At the PBEsol on r²SCAN geometries level, W_Sc in ScAl intermetallic (space group Pm-3m) (Δμi ≤ 0 and vacancy E_f ≥ 0 as the only bounds on the rich limits, no limits from other compounds) (remark: not checked against measurements) shows a solution energy of W under Sc-rich conditions, relative to bulk W of 2.33 eV and a solution energy of W under Al-rich conditions, relative to bulk W of 1.40 eV. According to LAK on r²SCAN geometries, an O atom (bonded to 1 Ga and 3 Zn at 1.84 to 2.09 Å) in a-GaZnO (Ga:Zn = 1:2) (non-defective cell, melt-quench realization 7) (remark: such values missed their lab check; a learned potential made the glass) has a C_Q(¹⁷O) of 3.31 MHz. According to LAK ΔSCF on r²SCAN geometries, a Ga atom (neighbours O at 1.82, 1.84, 1.85 and 1.87 Å; nearest metal In at 3.11 Å; 2.11 Å from the defect) at an O vacancy (charge +2; the missing O was bonded to 4 Ga; nearest metals Ga at 2.1 Å, Ga at 2.3 Å, Ga at 2.4 Å, Ga at 2.7 Å and Ga at 3.1 Å) in a-InGaO (In:Ga = 1:5) (remark: not checked against measurements; a learned potential made the glass; includes a lasting rearrangement of the glass; without the cell's charged background, about 0.2 eV higher per unit of positive charge) has a core-electron binding energy shift ΔCEBE of Ga 2p from the Ga mean in the defect-free film of 0.59 eV. According to r²SCAN, C interstitial at the coincidence-site interface between θ-CuAl2(001) (Al-terminated) and WC-type TaN(0001) (N-terminated) (1.08 nm² of interface per solute atom, surface cell ratio 3:15, relative rotation 15°, residual TaN strain 0.1% / -3.7%) (remark: not checked against measurements; an idealized interface, with no sites tried inside the TaN; the fracture surfaces are metastable; the conductor would break within itself first) has a fracture-surface segregation energy of an interstitial solute relative to bulk CuAl2, solute on the CuAl2 side (negative if bound) of -1.09 eV. According to r²SCAN+rVV10, a metal-ferroelectric-metal stack of (001)-oriented P4mm PbTiO3 and Pt(001) electrodes at zero bias (17-cation-plane film, PbO-ended, fcc Pt epitaxially strained to the film, abrupt interfaces, one polar domain, outermost cation layer at the top interface 100 % Ba) (remark: not checked against measurements; carriers spilled into the film in r2SCAN+rVV10, so barriers and fields reflect a pinned band edge, not the interface) has an average electron barrier of the two contacts, poled up minus poled down of -0.70 eV and a bias VTE on the top electrode for degenerate ±P states (linear approximation) of -0.03 V. At the transition-state theory with Eckart tunneling on ωB97M-V//ωB97X-D3(BJ) level, the gas-phase ligand exchange In(CH3)3 + Si(CH3)3(N(CH3)2) → In(N(CH3)2)(CH3)2 + Si(CH3)4 (remark: not checked against measurements) shows a log10 of the ratio of reaction rate to collision rate at 100 °C in the high-pressure limit of -25.7, a log10 of the ratio of reaction rate to collision rate at 200 °C in the high-pressure limit of -22.0, a log10 of the ratio of reaction rate to collision rate at 300 °C in the high-pressure limit of -19.6 and a log10 of the ratio of reaction rate to collision rate at 400 °C in the high-pressure limit of -17.9. At the HISS level, vanadium (V, which isn't a vacancy) on Ti's site in anatase TiO2 (space group I41/amd) (net spin 0 μB at charge +1 and 1 μB at charge 0) (remark: such values missed their lab check) shows a structural relaxation energy of the q = +1 state from the atomic positions of the q = 0 state of 1.02 eV, a mean number of phonons emitted (Huang–Rhys factor) on relaxing in charge state +1 from the charge 0 geometry of 19, an effective vibrational energy ħΩ of the charge +1 state along the +1/0 configuration coordinate of 46 meV, a structural relaxation energy of the q = 0 state from the atomic positions of the q = +1 state of 1.28 eV, a mean number of phonons emitted (Huang–Rhys factor) on relaxing in charge state 0 from the charge +1 geometry of 25 and an effective vibrational energy ħΩ of the charge 0 state along the +1/0 configuration coordinate of 46 meV. According to r²SCAN+rVV10, the ligand transfer F* + SiCl3(CH3) → Cl* + SiFCl2(CH3), which hands Cl to a top Al atom (originally bonded to 4 F and 2 O) on amorphous-phase AlOF (periodic surface cell, 1.39 nm² in area) (remark: one site of one small amorphous model; the starting site has a lower form) has a ZPVE correction to the activation barrier from the adsorbed state of -0.01 eV, a zero-point correction to the apparent activation barrier, measured from the separated reactants of 0.01 eV, a ZPE contribution to the adsorption energy of the unreacted adsorbed state of 0.02 eV and a zero-point energy correction to the reaction energy, from separated reactants to separated products of 0.00 eV. According to HSE06 on r²SCAN geometries, an O atom (bonded to 3 Ga; 3.00 Å from the defect) at an O vacancy with one H 3.9 Å away (charge +1; as H on metal; the missing O was bonded to 3 Ga; the metals nearest to the vacant site are Ga at 1.8 Å, Ga at 2.1 Å, Ga at 2.4 Å, Ga at 2.9 Å and Ga at 3.2 Å) in a-GaZnO (Ga:Zn = 5:1) (remark: such values missed their lab check; a learned potential made the glass) has a C_Q(¹⁷O) of 6.16 MHz. At the DLPNO-CCSD(T)/CBS//B3LYP-D4 plus ωB97M-V/SMD solvation level, aqueous-phase Si–H bond rupture in the hydrogen-rich nitride or polysilazane model SiH(NH2)2–H induced by HF2⁻ (3 additional explicit water molecules, 1 M etchant, associative mechanism, second alternative to the lowest pathway found) (remark: this method missed its lab check) shows a Gibbs energy of activation at 25 °C taken as the largest increase from the reactants or any preceding minimum of 110.8 kJ/mol. At the r²SCAN level, cadmium monosulfide (space group F-43m) (under [100] uniaxial tensile stress) (remark: past the first instability in r2SCAN) shows a dilatation at 40% applied strain in tension of 9.8 %, a dilatation at 42.5% applied strain in tension of 10.9 %, a dilatation at 45% applied strain in tension of 12.0 %, a dilatation at 47.5% applied strain in tension of 13.1 %, a dilatation at 50% applied strain in tension of 13.9 % and a dilatation at 52.5% applied strain in tension of 13.9 %. At the ωB97X-D3(BJ) level, the transition state of the gas-phase oxidative addition Ir(CH2CHCH2)(CO)2 + CH4 → IrH(CH2CHCH2)(CH3)(CO)2 (singlet path) shows a d(C–H) of the breaking bond of 1.45 Å, a MBO of the breaking C–H bond of 0.46, an Ir···C separation in the nascent bond of 2.30 Å, a BO_Mayer(Ir–C) of the forming bond of 0.47, an Ir···H separation in the nascent bond of 1.64 Å and a BO_Mayer(Ir–H) of the forming bond of 0.52. According to HSE06 (partly with r²SCAN force constants) + T-matrix and Boltzmann transport, P_i in monoclinic hafnium(IV) oxide (+3 charge state, excluding phonon scattering by free carriers, isotropic average) (remark: the same calculation in r2SCAN missed its lab check on dopants that give free carriers; the defect's scattering is probably a little low; the host's anharmonic force constants fit less well than usual) has a defect density threshold for 10% suppression of κph at T = 300 K of 2.6e+19 cm^-3 and a defect density threshold for 50% suppression of κph at T = 300 K of 4.2e+20 cm^-3. At the HSE06-D3(BJ)//r²SCAN+rVV10 level, the etch step (*N)2(*NH)Si(SH) + HCl(g) → (*N)2(*NH)SiCl + H2S(g) (HCl replacing SH) on (0001) surface of β-Si3N4 terminated by NH2 (6.0 nm⁻²) and NH (6.0 nm⁻²) (simulation box with 1.50 nm² in-plane area) shows a calculated thin-slab bandgap (before the etch step, surface states included) of 4.36 eV, an energy of the highest occupied state of the initial slab, referenced to vacuum of -5.16 eV, a slab conduction band minimum (CBM) including surface states, relative to vacuum, before reaction of -0.80 eV, a calculated gap between the highest occupied and lowest unoccupied levels of the thin slab, surface states included, after the step and loss of any gaseous product of 4.36 eV, a highest occupied energy level of the slab relative to vacuum after the reaction step and removal of any gaseous product of -5.14 eV and a vacuum-aligned lowest unoccupied level of the product slab, free of gaseous products of -0.77 eV. According to r²SCAN+rVV10, the band of the up-and-down vibration of H bonded to three Rh (one mode per cell) at the reacting site after the step H2O → OH* + H* (H2O dissociates at a bond to H) on bare (111)-oriented Rh (computational cell 1.0 nm² in area) (remark: not checked against measurements; the product may have lower forms) has an IIR per cell (E ⊥ surface) of 0.4 km/mol. According to GGA-PBEsol, Sb-substituted TiO2 (rutile phase, 4 Sb replacing Ti, 1 Ti vacancy, 12 f.u. cell) (lowest arrangement found, stress-free, space group Pmm2, the ideal rutile cell's axes a ≤ b) (remark: the same calculation in PBEsol on the r2SCAN+rVV10 structure missed its lab check; the rutile cell can't hold a distortion that may lower it; its symmetry isn't settled) has an ε∞,aa of 5.70, an electronic dielectric constant ε∞ along b of 5.70 and an ε^∞_cc of 6.43. At the r²SCAN+rVV10 level, HNMe2 adsorbed on GaN(0001), with three F for every four top Ga atoms (adsorbed without dissociation, 0.95/nm²) (remark: not checked against measurements; the slab has an unscreened polarization field; a bond of the surface opens) shows an adsorption energy, negative when adsorption is favourable of -2.41 eV. At the HSE06 on r²SCAN geometries level, an O atom (bonded to 1 In and 2 Ga; 2.73 Å from the defect) at an O vacancy holding two H (charge +2; as one H on metal and a hydroxyl; the missing O was bonded to 2 In, 1 Ga and 1 Zn; nearest metals Zn at 2.0 Å, In at 2.2 Å, In at 2.3 Å, Ga at 2.5 Å and In at 3.4 Å) in amorphous multicomponent oxide with In, Ga and Zn cations in a mole ratio of 1:2:1 (remark: such values missed their lab check; a learned potential made the glass) shows a C_Q(¹⁷O) of 6.13 MHz. According to DD-PBE0 on HSE06 geometries, the Hf_Al–O_N complex in aluminium nitride (charge -1, spin 1/2, about Cs symmetry, nucleus: Al with 3 N at 1.94 to 1.96 Å, 2.7 Å from the atom with the most spin) has a ²⁷Al quadrupolar coupling constant of -10.9 MHz and a spin-up minus spin-down electron count in the atom's Voronoi cell of 0.111 electrons. According to PBEsol on r²SCAN geometries, interstitial Mg (Mg_i) diffusion in divanadium nitride (space group P-31m) (remark: not checked against measurements) has a migration barrier in all three dimensions of 0.88 eV, a dissolution energy of Mg at the rate-limiting saddle point (reference: bulk magnesium) of 7.69 eV, an E_int − E_min, with E_int for the true interstitial and E_min for the lowest-energy form, on a host site of 0.20 eV and an Em for the direct interstitial mechanism, solute never residing on a host site of 0.68 eV. According to rev-vdW-DF2, the reaction H2* → 2 H* on Al-terminated RuAl(100) precovered with 7.4 CH3 per nm² (slab area 1.07 × 10⁻¹⁴ cm² per cell) has a H–H distance at the transition state (breaking bond) of 1.05 Å, a TS imaginary mode frequency with a frozen slab (absolute value) of 1201 cm^-1, a Q_ads^TS (Bader, net) of -0.51 e and a zero-point vibrational energy correction to the forward reaction barrier of 0.02 eV. According to HSE06 on r²SCAN geometries, an H atom (of a hydroxyl; nearest O at 0.986 and 1.79 Å; its O has In at 2.17 Å (which has 6 O), In at 2.23 Å (6 O)) at interstitial H (charge -1; as a hydroxyl; nearest metals Zn at 2.5 Å, In at 2.6 Å, In at 2.6 Å, Zn at 2.7 Å and In at 2.9 Å) in amorphous In-Zn oxide (In:Zn = 2:1) (remark: such values missed their lab check, which had only other elements; a learned potential made the glass; it may ionize in a larger cell; metals trap two of the electrons, and in HSE06 such forms are almost never as stable as charge +1; includes a lasting rearrangement of the glass) has a nuclear quadrupole coupling constant C_Q of ²H of 0.230 MHz and a quadrupolar asymmetry parameter ηQ of 0.04. At the r²SCAN level, the recoil ejection of Cu from the surface of clean Cu(111) + 6.1 H/nm² (kick along the outward normal to Cu, 9 Cu-Cu and 2 Cu-H bonds to the surface, 0.94 Å below the highest atom, 0.66 nm² cell at 0 K) shows an average Cu–Cu bond distance to the substrate before the kick of 2.55 Å, a mean length of its Cu-H bonds to the surface before the kick of 1.73 Å, an initial Bader charge of the Cu recoil atom of 0.17 e, a mean Bader charge ⟨q_Cu⟩ of its bonding partners before the recoil of 0.05 e and a mean Bader charge ⟨q_H⟩ of its bonding partners before the recoil of -0.27 e. At the r²SCAN+rVV10//rev-vdW-DF2 level, the reaction MoO2Cl2* + SiI3* → MoO2Cl* + SiClI3* on the Si-terminated Mo5Si3(110) surface (remark: the same calculation in rev-vdW-DF2 missed its lab check; close to its periodic image, so may depend on the cell's size; the barrier may be far too high, as the top wasn't joined to the reactant; no saddle, as the path falls straight to the products) shows a proposed-path barrier height with the reactants adsorbed far apart as the zero of energy of 0.73 eV.